Simulation summary

Task: estimate the r2SCAN (VASP) result for Zr_In at the (111) intrinsic stacking fault in cubic InAs [F$\bar{4}$3m, #216] (charge state +1, relative to its bulk site on the lower-energy side of the polar fault) (remark: not checked against measurements; uncertain by about 0.005 eV from the potential step across the fault).
Answer: site energy at 0.4 Å from the fault center toward the cation face (hexagonal stacking) -0.091 eV, relative defect energy ΔE at a hexagonal (h) site 3.1 Å from the fault mid-plane towards the anion-polar face -0.052 eV, site energy ΔE in a cubic stacking environment, 4.0 Å from the centre of the planar defect towards the cation-terminated face -0.036 eV and site energy ΔE in a cubic stacking environment, 11.1 Å from the centre of the planar defect towards the cation-terminated face 0.000 eV

Task: estimate the LDA result for a rutile TiO$_{2}$/SnO$_{2}$ (100) superlattice (2 and 2 cation planes in turn, stress-free, space group Pc, the ideal rutile cell's axes, single domain at 0 K and fixed strain) (remark: the same calculation in r2SCAN+rVV10 missed its lab check; the cell is polar, so this may be a frozen ferroelectric's response; undoped rutile TiO2 comes out much too soft).
Answer: mean static relative permittivity 37.4, static dielectric constant perpendicular to the layers 21.2, static ε$_{r}$ (E ∥ a) 21.2, static dielectric tensor component ε$_{bb}$ 32.4 and static dielectric constant along c 58.7

Task: estimate the r2SCAN+rVV10 result for the reaction MoCl5 → MoCl4* + Cl* at a full inhibitor layer of phenol (bound by phenol + OH* → C6H5O* + H2O; 3.6 per nm²), less one molecule per cell, on amorphous Al2O3 with 7.2 OH per nm² (1.11 nm² cell) (remark: not checked against measurements; one patch of a glass that a learned potential made; the slab has a lower form).
Answer: reaction energy to the adsorbed products, relative to the separated reactants -0.42 eV

Task: estimate the r2SCAN ΔSCF on r2SCAN+rVV10 geometries result for a surface Si atom (bonded to 4 Ni and Si, and to Sn of the adsorbate; 0.1 Å above the adsorbate-free surface's top heavy atom) beside reacted SnCl4 (split into Cl2Sn (on Ni and Si) and 2 × Cl (on Si)) on clean NiSi(010) (Pnma setting, b the shortest axis) (surface coverage 0.89 nm⁻²) (remark: its lab check passed, but had no case like this; the thin slab distorts; the surface is metastable, as it has a lower form; other products may be lower).
Answer: binding energy E$_{b}$ of the silicon 2p3/2 level with respect to the Fermi energy after calibration to one experimental line 98.87 eV, ΔBE(Si 2p3/2) vs. the substrate peak -0.70 eV, initial-state contribution to the Si 2p3/2 core-level shift relative to the substrate peak -0.54 eV and Si 2p3/2 XPS shift due to final-state effects, measured from the substrate's own peak -0.16 eV

Q: What does PBEsol give for hexagonal SiC [P6$_{3}$mc, #186] (4H polytype, pure shear stress on the (11$\bar{2}$0) plane in the [0001] direction)?
A: The τ$_{true}$ at shear strain γ = 1.4% is 2.20 GPa, the τ$_{true}$ at shear strain γ = 3.5% is 5.48 GPa, the τ$_{true}$ at shear strain γ = 7% is 10.9 GPa, the τ$_{true}$ at shear strain γ = 10.5% is 16.1 GPa, the τ$_{true}$ at shear strain γ = 14% is 21.0 GPa and the τ$_{true}$ at shear strain γ = 17.5% is 25.6 GPa.

Q: What does r2SCAN-D4//ωB97X-D3(BJ) give for the gas-phase oxidative addition Ru(dmbd)(CO)2 + Si2H6 → Ru(SiH3)2(dmbd)(CO)2 (dmbd: 2,3-dimethylbutadiene) (remark: the same calculation in ωB97M-V missed its lab check on activation energies)?
A: The enthalpy of activation at 298 K (singlet pathway, from separated reactants) is -29.0 kJ/mol.

Q: What does r2SCAN + SOC give for PbNb3S6 [P63/mcm] (r2SCAN structure)?
A: The average Fermi velocity is 3.62 ×10⁵ m/s.

Task: estimate the G₀W₀@r2SCAN + r2SCAN relaxation energies result for interstitial Mg in β-Si3N4 [P63/m] (remark: a lower state may be missing; the host's gap may be too narrow; not converged with the cell's size; not checked against measurements).
Answer: (+/2+) defect level above the top of the valence band 4.66 eV and (0/+) defect level above the top of the valence band 4.73 eV